{"formula": "PtSe2", "case": "Cl substituting for Se in a sheet, 12.5% Cl", "xc": "DFT-r2SCAN", "remark": "doubtful", "work function φ [eV]": 4.81}
{"formula": "N6 Sc1 Y2 Zr3", "sg": "C2/m", "case": "(010) surface, film 9.8 angstroms in thickness", "xc": "DFT-HSE06", "work function φ [eV]": 2.58}
{"formula": "Cu1 Ru4 Zr5", "sg": "P4/mmm", "case": "(110) surface, film 4.6 angstroms in thickness", "xc": "DFT-PBEsol", "work function φ [eV]": 3.92}
{"formula": "Po1 Sc1", "sg": "P63/mmc", "case": "(11-20) surface, film 8.0 angstroms in thickness", "xc": "BEEF-vdW", "work function φ [eV]": 3.72}
{"formula": "Au1 Cu1 La2", "case": "(110)-cut slab, ~8 Å thick, indexed on the ordered crystal's axes", "xc": "DFT-r2SCAN", "work function φ [eV]": 2.92}
{"formula": "Ag2In", "sg": "Pnma", "case": "(010) surface, 8.4 Å film", "xc": "DFT-PBEsol", "work function φ [eV]": 4.28}
{"formula": "Mo1 Pt3", "sg": "I4/mmm", "case": "(100) surface, film 5.8 angstroms in thickness", "xc": "mBEEF", "work function φ [eV]": 5.34}
{"formula": "Cu2 Si2 Y1", "case": "(100)-cut slab, approximately 8 Å thick, with Au on the outermost Cu sites", "xc": "OFR2", "work function φ [eV]": 4.33}
{"formula": "Ir2Co2NiAl5", "sg": "P2/m", "case": "(110) surface, 7.9 Å film", "xc": "DFT-PBEsol", "work function φ [eV]": 4.48}
{"formula": "As1 Cu1 Ge1 Se1", "sg": "R3m", "case": "(11-20) surface, film 5.9 angstroms in thickness", "xc": "BEEF-vdW", "work function φ [eV]": 5.34}
{"formula": "Hf1 O1 Ti2", "sg": "Cmmm", "case": "(100) surface, film 11.4 angstroms in thickness", "xc": "HSEsol+SOC", "work function φ [eV]": 4.09}
{"formula": "Ru1 Ta5", "sg": "C2/m", "case": "(110) surface, film 9.2 angstroms in thickness", "xc": "DFT-r2SCAN", "work function φ [eV]": 3.78}
{"formula": "Cd1 Zr1", "sg": "P4/nmm", "case": "(110) surface, film 4.3 angstroms in thickness", "xc": "DFT (LDA)", "work function φ [eV]": 4.00}
{"formula": "Ge1 Pt1 Sn1", "sg": "F-43m", "case": "(110) surface, film 11.0 angstroms in thickness", "xc": "optB88-vdW", "work function φ [eV]": 4.49}
{"formula": "Pt5 Rh1", "sg": "P4/mmm", "case": "(110) surface, film 3.9 angstroms in thickness", "xc": "r2SCAN+SOC", "work function φ [eV]": 5.72}
{"formula": "Pt5 Ti1 V4", "sg": "P4/mmm", "case": "(110) surface, film 7.6 angstroms in thickness", "xc": "MS1", "work function φ [eV]": 4.67}